compound; space group; system; theory; remark; result
quaternary Heusler CrFeCoGa; -; Mo_Cr defect, 1 in 8; MS-PBEl; doubtful; "density of states within about 0.4 eV of the Fermi level 0.411 states/eV per atom; spin polarisation near the Fermi level 67.83 %; net spin moment of the cell 16.01 μB; largest spin moment on one atom 2.539 μB"
Ta3W3Mo2; P-1; -; r2SCAN+SOC; -; density of states within about 0.4 eV of the Fermi level 0.508 states/eV per atom